Crystal & Space group & Case & Functional & Remark & Result \\
\hline
tetragonal Zr$_4$CuAl & P4/mmm & - & optB88-vdW & doubtful: it includes the strain energy of another functional's geometry & ΔE$_f$ -0.21 eV atom⁻¹ \\
orthorhombic HfPtO$_4$ & Cmmm & initial symmetry P2/m & MS-PBEl & doubtful: it includes the strain energy of another functional's geometry & relative energy E$_{rel}$ (reference: I41md structure) -17.35 meV atom⁻¹ \\